Computed values

the reaction Hf(NH2)Cl* + H* → Hf(NH2)* + HCl* on Hf/N-terminated HfN(100) was studied in harmonic transition-state theory on rev-vdW-DF2 (remark: this method missed its lab check on barriers; the saddle is only one stage's, and another may be higher; freeing the products takes more than this barrier; DFT didn't follow the whole path; a reactant or product has no intact minimum), where its log10 of the forward rate constant in s⁻¹ (200 °C, per site at unit coverages) equals -25.8, its log10 of the forward rate constant in s⁻¹ (300 °C, per site at unit coverages) equals -18.9 and its log10 of the forward rate constant in s⁻¹ (400 °C, per site at unit coverages) equals -14.0. Within PBEsol ΔSCF on HSE06 geometries, an O atom (bonded to 1 Si at 1.62 Å, 1 Ga at 2.16 Å and 1 In at 2.18 Å; bonded to the added Si; 2.5 Å into the amorphous InGa3Zn2O8 from the interface) at Si on Ga's site with added H (charge +2; 1.8 Å into the amorphous InGa3Zn2O8 from the interface) in a stack of amorphous HfO2 film on amorphous InGa3Zn2O8 (remark: atoms' shifts narrowly missed their lab check; one small model of the interface; includes a wider rearrangement of the stack) is found to have a core-level O 1s binding-energy shift (relative to the mean line inside the amorphous InGa3Zn2O8 without the defect) of 0.60 eV, an initial-state part of the O 1s shift (relative to the mean line inside the amorphous InGa3Zn2O8 without the defect) of 0.16 eV and a final-state (screening) part of the O 1s shift (relative to the mean line inside the amorphous InGa3Zn2O8 without the defect) of 0.44 eV. An O atom (bonded to 2 Si at 1.64 to 1.65 Å with an angle of 139°; 2.1 Å from the defect's centre; 1.1 Å into the amorphous SiO2 from the interface) at a Si vacancy (charge -2; 0.7 Å into the 4H-SiC from the interface) in a stack of SiO2 on 4H-SiC(11-20) was studied in HSE06 ΔSCF (remark: atoms' shifts narrowly missed their lab check; one small model of the interface; atoms move off their sites; not converged with the cell's size), where its core-level O 1s binding-energy shift (relative to the same atom without the defect) equals -0.97 eV. An O atom (bonded to 1 Ga and 2 Zn; 2.69 Å from the defect) at an O vacancy (charge +2; the missing O was bonded to 2 Ga and 1 Zn; nearest metals Ga at 1.6 Å, Ga at 2.0 Å, Zn at 2.0 Å, Zn at 3.0 Å and Zn at 3.4 Å) in amorphous Ga-Zn oxide (Ga:Zn = 1:1) was studied in r²SCAN (remark: not checked against measurements; a learned potential made the glass; includes a lasting rearrangement of the glass; without the cell's charged background, about 0.2 eV higher per unit of positive charge; with the core hole its sign may differ), where its initial-state O 1s binding-energy shift (relative to its element's mean in the defect-free film) equals -0.23 eV and its initial-state O 1s binding-energy shift (relative to the same atom without the defect) equals 0.17 eV. Within PBEsol on HSE06 geometries, Nb on the Hf site neighboring Ca on the Hf site in monoclinic hafnium dioxide (charge 0, spin 1/2, about C1 symmetry, nucleus: Ca with 7 O at 2.21 to 2.40 Å, part of the defect, 2.27 Å from the atom with the most spin) (remark: this charge is never the stable one; the isotropic part lacks core polarization) is found to have an isotropic ⁴³Ca hyperfine coupling a of 0.80 MHz and an axial ⁴³Ca hyperfine coupling b (A∥ = a + 2b) of -0.41 MHz. the reaction Zr(CH3O)* → Zr* + CH3O* on Al-terminated D023-ZrAl3(110) was studied in harmonic transition-state theory on rev-vdW-DF2 (remark: this method missed its lab check on barriers), where its log10 of the forward rate constant in s⁻¹ (200 °C) equals -2.8, its log10 of the forward rate constant in s⁻¹ (300 °C) equals -0.3, its log10 of the forward rate constant in s⁻¹ (400 °C) equals 1.5 and its log10 of the backward rate constant in s⁻¹ (300 °C, per site at unit coverages) equals 5.0. Within r²SCAN, a Ga atom (bonded to 4 O; 3.73 Å from the defect) at an O vacancy holding two H (charge 0; as two H on metals; the missing O was bonded to 2 Ga and 2 Zn; nearest metals Ga at 2.2 Å, Ga at 2.4 Å, Zn at 2.5 Å, Zn at 2.6 Å and Ga at 3.6 Å) in amorphous GaZnO_x (Ga/Zn = 2/1) (remark: not checked against measurements; a learned potential made the glass; with the core hole its sign may differ) is found to have an initial-state Ga 1s binding-energy shift (relative to its element's mean in the defect-free film) of -0.03 eV and an initial-state Ga 1s binding-energy shift (relative to the same atom without the defect) of -0.45 eV. P on the Si site neighboring F on the O site in hafnium orthosilicate (space group I4_1/amd, no. 141) (charge -4, C1 symmetry) was studied in RPBE at r2SCAN's lattice, where its bond length P-O (at the defect) equals 1.681 Å and its mean distance from F to 2 Hf neighbours (for the defect's F) equals 2.146 Å.